| Crystal | Symmetry | Case | Theory | Specific surface energy [J/m^2] |
|---|---|---|---|---|
| Hf2CuSi2 | P4/mbm | (201)-oriented surface | r²SCAN | 1.72 |